## pyrochlore bismuth platinate, Cr replacing Pt, on 1 of 8 sublattice sites
HSE06 results
remark: doubtful: it includes the strain energy of another functional's geometry
substitution energy E_sub: -3.7 eV